DFT results

* a-HfO2 (6.7 OH/nm²), HfCl4 adsorbed on a full inhibitor layer of octylphosphonic acid (bound by OctPO3H2 + OH* → PC8H17O3* + H* + H2O; 5.0 per nm²), simulation cell cross-section 1.19 nm²: transition-state theory on optB88-vdW//r2SCAN+rVV10 (remark: not checked against measurements; one patch of a glass that a learned potential made; the reference layer relaxed to a lower form; with estimated vibrations) log10 of the rate coefficient for molecular desorption in s⁻¹ at 150 °C 11.9, log10 of the rate coefficient for molecular desorption in s⁻¹ at 250 °C 12.8
* amorphous Si3N4 with surface densities of 4.3 NH2 and 4.3 NH per nm², reaction [C9H21NO3Si]H* + Hf(NMe2)4 → [C9H21NO3Si]Hf(NMe2)3* + HNMe2 (Hf(NMe2)4 = tetrakis(dimethylamido)hafnium) at a full inhibitor layer of (3-aminopropyl)triethoxysilane (bound by APTES → SiC9H22NO3* + H*; 1.7 per nm²), less one molecule per cell,, 1.16 nm² supercell, gas pressure 10 Pa: transition-state theory on rev-vdW-DF2//r2SCAN+rVV10 (remark: not checked against measurements; its edge-sharing tetrahedra may be unusually reactive; one patch of a glass that a learned potential made; the slab has a lower form; with estimated vibrations) log10 of the site-normalized net reaction rate in s⁻¹ at 150 °C, with competing channels neglected -17.2, log10 of the site-normalized net reaction rate in s⁻¹ at 250 °C, with competing channels neglected -15.5, log10 of the site-normalized net reaction rate in s⁻¹ at 350 °C, with competing channels neglected -14.3